Computed values

cubic Ac4AsSe3 in Pm-3m, No. 221 by PBEsol => formation energy -1.8 eV per atom
Sn2SeBr2 in R-3m by r2SCAN+rVV10 => formation energy -0.6 eV per atom
InAlTe3 in Cc by r²SCAN => formation energy -0.5 eV per atom
rhombohedral AgScSe2 in R-3m, No. 166 by HSE06 => formation energy -1.3 eV per atom
scheelite-type PbThV2O8 in I-4, No. 82 by r²SCAN => formation energy -2.8 eV per atom
trigonal KLaGe4 in P-3m1, No. 164 by r²SCAN => formation energy -0.5 eV per atom
P2S in P3121 by optB86b-vdW => formation energy 0.0 eV per atom; vs experiment: P4S2 (phase not stated): formation enthalpy -104 kJ/mol, or -0.1796 eV/atom (298 K)
cubic Sr2AlAsO6 in Fm-3m, No. 225 by HSE06 => formation energy -2.5 eV per atom
rhombohedral Hf7Al6 in R-3m, No. 166 by r²SCAN => formation energy -0.4 eV per atom
cubic TlCuTe in P213, No. 198 by r2SCAN+rVV10 => formation energy -0.1 eV per atom
monoclinic Sn2I3Br in P21/m, No. 11 by r2SCAN+rVV10 => formation energy -0.6 eV per atom
rhombohedral K2Na2PtH6 in R-3m, No. 166 by r²SCAN => formation energy -0.3 eV per atom
cubic KSrRhH6 in F-43m, No. 216 by r2SCAN+rVV10 => formation energy -0.6 eV per atom
hexagonal Li2AuSb in P63/mmc, No. 194 by r2SCAN+rVV10 => formation energy -0.5 eV per atom
cubic Zr3S4 in Pm-3m, No. 221 by r2SCAN+rVV10 => formation energy -1.7 eV per atom
BiBr3 in R-3 by r2SCAN+rVV10 => formation energy -0.8 eV per atom; vs experiment: BiBr3 (P21/c): formation enthalpy -276.1 kJ/mol (298 K)